Na2Sn intermetallic in #63
functional: DFT (r2SCAN)
volume per atom: 27 Å^3/atom

silver mercury indium sulfide AgHg2InS4 in #8
functional: DFT (r2SCAN)
density ρ: 6.15 g/cm3
energy relative to competing phases: 36 meV/atom
atomization energy per atom: 2.62 eV atom⁻¹

hcp elemental magnesium in #194, (10-10) surface plane
functional: DFT (r2SCAN)
E_vac − E_F: 3.7 eV
experimental value: Mg (P63/mmc): work function 3.7 eV (in vacuum)

Li3ZnAl2 intermetallic in #11
functional: DFT (r2SCAN)
density ρ: 2.58 g/cm3
energy relative to competing phases: 26 meV/atom
atomization energy per atom: 2.44 eV atom⁻¹
Fermi-level density of states: 0.16 per eV per atom

rubidium hafnium sulfide Rb4Hf3S14 in #15
functional: AMSET (on r2SCAN's bands)
electron mobility in the photodiode: 2.4 cm²/(V s)
hole mobility in the photodiode: 3.8 cm²/(V s)

hafnium copper antimonide Hf5CuSb3 in #193, (0001) surface plane
functional: DFT (r2SCAN)
surface energy per unit area: 1.5 J/m2

copper magnesium tin telluride Cu2MgSnTe4 in #121
functional: Boltzmann equation in r2SCAN+rVV10
fractional contribution of intermode tunnelling to κ_ph at T = 300 K from the phonon Boltzmann equation in r2SCAN: 1.00 %
ratio of maximum to minimum directional lattice thermal conductivity at 300 K from the Boltzmann transport equation with the r2SCAN functional: 1.27
lattice contribution to the thermal conductivity along the least conducting axis at 300 K, calculated by solving the BTE with the r²SCAN functional: 5.08 W/m·K
average frequency-normalised phonon linewidth at 300 K (Boltzmann transport, r2SCAN): 1.50 %
average κ_L at 300 K (BTE, r2SCAN): 6.00 W/m·K

barium manganese oxide Ba2MnO3 in #15
functional: DFT (r2SCAN)
bulk elastic modulus: 80 GPa

nickel silicide Ni5Si in #65, (151) surface plane
functional: DFT (r2SCAN)
E_vac − E_F: 4.8 eV

copper chromium telluride Cu3Cr4Te8 in #44
functional: DFT (r2SCAN)
average interband ε_2 from 800 to 2500 nm: 10.4
average C_abs/V of a small sphere in water (λ = 700–1350 nm): 5.5 μm² per μm³
average C_abs/V of a small sphere in water (λ = 400–700 nm): 13.6 μm² per μm³

indium trifluoride in #167, temperature: 300
functional: Boltzmann equation in PET-OMat, on a structure that the potential relaxed and DFT didn't
proportion of lattice thermal conductivity due to interband phonon tunnelling at 300 K (Boltzmann transport, machine-learned interatomic potential): 8.82 %
four-phonon scattering fraction for heat-carrying phonons at 300 K (BTE, MLIP): 20.5 %
MLIP-BTE mean free path Λ_50 at 50% thermal conductivity accumulation at 300 K: 12.6 nm
a-axis lattice thermal conductivity at 300 K (BTE, machine-learned potential): 3.06 W/m·K
b-axis lattice thermal conductivity at 300 K (machine-learned interatomic potential, phonon BTE): 3.06 W/m·K
lattice thermal conductivity κ_L in the c direction at 300 K from the phonon BTE with a machine learning interatomic potential: 4.94 W/m·K

MnCu8 intermetallic in #139
functional: DFT (r2SCAN)
heat of formation: 0.0 eV atom⁻¹